First-principles data

crystal & symmetry & case & theory & remark & result \\
\hline
Sn3S4Se2 & C2/m & -4.5% strain applied along the [010] axis & r2SCAN+D3(BJ) & - & strain energy 20.08 meV atom⁻¹; tension-positive uniaxial stress -6.139 GPa \\
RhLiF6 & R-3 & - & SevenNet-l3i5 (machine-learned potential) & without LO-TO splitting & highest optical phonon frequency at Γ 587 cm^-1 \\
MgHfN2 & I-42d & - & AM05 & doubtful: it includes the strain energy of another functional's geometry & formation enthalpy -1.26 eV/atom \\
LiHfIrGe & F-43m & - & DFT-LDA & - & volume 14.5 Å^3/atom \\